Calculated properties

| formula | space group | case | measured | method | remark | theoretical band gap [eV] |
|---|---|---|---|---|---|---|
| (010)-oriented HfAu5 surface | Cmmm, no. 65 | 12.0 Å thick | - | r²SCAN | - | 0.00 |
| SrCa2Mg2Ga2 | R-3m | (11-20) surface, 7.3 Å film | - | HSE06 | - | 0.00 |
| (010)-oriented RbInP surface | C2/m, no. 12 | 8.3 Å thick | - | optPBE-vdW | - | 0.50 |
| SnGeSeTe | R3m | (11-20) surface, 8.4 Å film | - | PBEsol | - | 0.56 |
| (010)-oriented RaAg2SnS4 surface | I222, no. 23 | 7.2 Å thick | - | HSE06 | - | 2.81 |
| (110)-oriented rock-salt LiI surface | - | 10.5 Å thick | bulk LiI (NaCl structure, Fm-3m): band gap = 6.1 eV | HSE06 | - | 4.55 |
| wurtzite MgSe | - | - | MgSe (zincblende, F-43m): band gap = 4.0 eV | HSE06 | - | 3.64 |
| (110)-oriented Ti4WMn5 surface | P4/mmm, no. 123 | 8.3 Å thick | - | PBEsol | - | 0.00 |
| Co3Ga2Sn2 | C2/m, no. 12 | - | - | HSE06 | - | 0.00 |
| (110)-oriented BiAlTe3 surface | P21/m, no. 11 | 11.1 Å thick | - | HSE06 | - | 1.73 |
| Hf2Te | C2/m | (100) surface, 15.1 Å film | - | HSE06 | - | 0.00 |
| (11-20)-oriented SrCaNCl surface | R3m, no. 160 | 7.5 Å thick | - | r²SCAN | - | 1.33 |
| (001)-oriented VIr2Al8 surface | Immm, no. 71 | 5.5 Å thick | - | HISS+SOC | - | 0.00 |
| AgC4N3 | Ima2, no. 46 | nanosheet, 2-layer-thick film | - | HISS | - | 5.04 |
| (11-20)-oriented AlB2 surface | P6/mmm, no. 191 | 4.5 Å thick | - | HSE06 | - | 0.00 |
| (100)-oriented Pt8Al surface | I4/mmm, no. 139 | 16.5 Å thick | - | HSEsol | - | 0.00 |
| Sr2FeNbO6 | P21/c | (010) surface, 8.3 Å film | bulk Sr2FeNbO6 (cubic double perovskite, Fm-3m): band gap = 2.06 eV | HSE06 | not the ground state | 2.61 |
| Ag8Si | C2/m, no. 12 | - | - | optB88-vdW | - | 0.00 |
| (101)-oriented scheelite-type YVO4 surface | - | 4.6 Å thick | bulk YVO4 (I41/amd): band gap = 3.8 eV | HSE06 | - | 5.12 |
| Si4C3Sn | Cm, no. 8 | - | - | r²SCAN | - | 0.00 |
| (010)-oriented NbRuP surface | Pnma, no. 62 | 5.6 Å thick | - | r²SCAN+SOC | - | 0.00 |
| K2PdH3Cl | Amm2, no. 38 | - | - | TM | - | 2.27 |
| MnPt3 | P63/mmc | (0001) surface, 11.2 Å film | - | PBEsol | - | 0.00 |
| (110)-oriented Mg2TiAu3 surface | P4/mmm, no. 123 | 4.5 Å thick | - | HSE06 | - | 0.00 |
| Cu2HgGeS2Se2 | P1, no. 1 | - | - | HSE06 | - | 0.79 |
| (010)-oriented TiWO5 surface | Cm, no. 8 | 5.7 Å thick | - | r²SCAN | - | 1.94 |
| Y3TiO6 | R3, no. 146 | - | - | HSE06 | doubtful | 2.51 |
| Sn3P2Se6 | P-3, no. 147 | - | - | PBE0 | - | 1.08 |
| (100)-oriented V7Si surface | I4/mmm, no. 139 | 10.5 Å thick | - | PBEsol | - | 0.00 |
| LaCsSeTe | R3m, no. 160 | - | - | HSE06 | - | 2.39 |
| TaSn2S3TeSe2 | Cm, no. 8 | - | - | HSE06+D3(BJ) | - | 0.00 |
| Pb2SnSSe2 | P-3m1 | (11-20) surface, 4.2 Å film | - | HSE06 | - | 1.89 |